Simulation summary

Q: What does DFT (r2SCAN) give for Be_In-Si_In in indium monophosphide (InP) (q = 0, point group Cs) (remark: further local modes may be missing; the cell may be too small)?
A: The mean distance from Be to 3 P neighbours (for the defect's Be, 64-site cell, one k-point) is 2.264 Å, the mean distance from Si to 4 P neighbours (for the defect's Si, 64-site cell, one k-point) is 2.325 Å and the net spin moment is 0 μB.